Calculated properties

Q: What does optB88-vdW//rev-vdW-DF2 give for the reaction Ru(PhEt)(chd)* + O* → Ru(PhEt)* + cyclo[CH(O)CH2CH2CHCHCH]* on Ru(10-15) (PhEt: ethylbenzene, chd: 1,3-cyclohexadiene) (remark: the same calculation in rev-vdW-DF2 missed its lab check; a bond is so stretched that an adsorbate may be little more than its pieces; the barrier may be far too high, as the path may not begin at the reactant's lowest pose; the path may not begin at the reactant's pose; DFT didn't follow the whole path)?
A: The ΔE‡ from the separately adsorbed reactants is 3.28 eV.

Task: estimate the r2SCAN+rVV10 result for monoclinic (P21/c) ZrO2 with Mg on 6.25% of the cation sites and compensating vacancies on 3.12% of the O sites (clamped to the polar phase's (111) plane at +2% biaxial strain, in its own lowest orientation, one quasi-random Zr30Mg2O62 cell) (remark: not checked against measurements).
Answer: theoretical band gap (counting any defect levels) 4.03 eV